Compound; Symmetry; System; Functional; Result; lab value
MgPb3S4; No. 12; +1% biaxial strain parallel to (001); AK13; calculated smallest direct gap 2.497 eV; -
LaAlTeSe; No. 6; -2.25% uniaxial deformation along [010], cell otherwise fixed; HSE06; "calculated smallest direct gap 1.194 eV; energy relative to the unstrained cell 4.423 meV/atom; uniaxial stress, positive in tension -2.355 GPa"; -
Ba2SrIn3Ge3H3; No. 146; -; GGA-PBEsol; calculated smallest direct gap 0.501 eV; -
Ag2ScAlS2Te2; No. 5; lattice fixed to that of Ag2AlGaS2Te2; HSE06; calculated smallest direct gap 2.301 eV; -
C2N2Te3; No. 62; pressurized to 1 GPa; GW (G0W0 from r2SCAN); calculated smallest direct gap 2.879 eV; -
Na2CdGeSe2Te2; No. 42; -; PBE0; calculated smallest direct gap 1.811 eV; -
Tl3AsSe3; No. 160; +2.25% uniaxial deformation along [1-100], cell otherwise fixed; GW (G0W0 from PBEsol); calculated smallest direct gap 1.074 eV; unstrained Tl3AsSe3 (R3m): band gap 1.3 eV
C10H6S2; P-1; at 1.5 GPa; evGW0@r2SCAN; calculated smallest direct gap 4.364 eV; -
Cu2HgSiSeS2Te; No. 8; +3% uniaxial deformation along [001], cell otherwise fixed; HSE06; "calculated smallest direct gap 1.235 eV; energy relative to the unstrained cell 6.083 meV/atom; uniaxial stress, positive in tension 2.777 GPa"; -
CsPbInCl6; No. 149; +1.5% biaxial strain parallel to (0001); mTASK; calculated smallest direct gap 5.166 eV; -
Xe; No. 229; pressurized to 0.5 GPa; GW (G0W0 from HSE06); "calculated smallest direct gap 9.627 eV; median energy of the optical transitions 13.33 eV"; Xe (solid, Fm-3m) at ambient pressure: band gap 9.27 eV
ordered BeZnTe0.5S1.5; No. 8; -; HSE06; calculated smallest direct gap 2.232 eV; -
MgTe; F-43m; -; revPBE0; "calculated smallest direct gap 4.037 eV; median energy of the optical transitions 6.506 eV"; band gap 3.4 eV (zincblende, direct, low temperature)
KHCl2; No. 166; -; r2SCAN+rVV10; calculated smallest direct gap 6.059 eV; -
Sr2TeSe2; No. 139; -; HSE06; "calculated smallest direct gap 2.120 eV; hole mass (harmonic mean over directions) 0.575 m_e"; -
Be3CdHg3S7; R3m; -0.5% uniaxial strain along [0001]; HSE06; calculated smallest direct gap 1.263 eV; -
ordered Ga0.875Al0.125Te0.25Se0.75; No. 156; ε_[1-100] = -2%, uniaxial; HSE06+D3(BJ); calculated smallest direct gap 1.690 eV; -
Sr3MoO6; P21/c; -; DD-r2SCANH; calculated smallest direct gap 4.598 eV; -
BeTe; P42/mnm; -; CAM-B3LYP; calculated smallest direct gap 5.708 eV; BeTe (zinc blende, F-43m): smallest direct gap 4.1 eV (300 K, optical reflection)
MgBi2O6; No. 136; ε_[110] = -1.5%, uniaxial; B3PW91; calculated smallest direct gap 1.343 eV; unstrained MgBi2O6 (P42/mnm): optical gap 1.8 eV (diffuse reflectance)
NaTaO3; Pnma; at 3 GPa; HSE06; "calculated smallest direct gap 3.894 eV; hole mass (harmonic mean over directions) 1.955 m_e"; NaTaO3 (orthorhombic, Pnma) at ambient pressure: band gap 4.1 eV (direct)
Ba5As2OSe; No. 123; lattice fixed to that of Ba5Sb2OSe; RS-DDH; calculated smallest direct gap 1.293 eV; -
HCl; No. 62; pressurized to 1.5 GPa; HSE06; calculated smallest direct gap 7.331 eV; -
Sc2Si4O11; No. 2; +1.6% uniaxial deformation along [100], cell otherwise fixed; r2SCAN+D3(BJ); calculated smallest direct gap 4.774 eV; -
SrNiSeO6; P312; -; GW (G0W0 from PBE); calculated smallest direct gap 2.518 eV; -
MnAlB; No. 12; -; HSE06; "calculated smallest direct gap 1.315 eV; shear modulus (Hill average) 147.2 GPa; Young's modulus (Hill average) 356.3 GPa; Poisson's ratio (Hill average) 0.210; longitudinal speed of sound in a polycrystal 8.895 km/s; transverse speed of sound in a polycrystal 5.386 km/s"; -
NaH; P63/mmc; -; PBEsol+D3(BJ); calculated smallest direct gap 3.917 eV; -
MgGa2SSe3; No. 1; ε_[001] = +1%, uniaxial; mTASK; calculated smallest direct gap 3.865 eV; -
Cs2HAuBr6; No. 139; -; HSE06; calculated smallest direct gap 2.322 eV; -
MgO; No. 160; -; PBE0-1/3; calculated smallest direct gap 6.740 eV; MgO (rock-salt, Fm-3m): band gap 7.8 eV (approximate)
InBiTa2O8; No. 82; lattice fixed to that of InBiV2O8; HSE06; "calculated smallest direct gap 4.584 eV; hole mass (harmonic mean over directions) 2.590 m_e"; -
Y2Si2O7; P21/m; -; LDA; calculated smallest direct gap 5.298 eV; -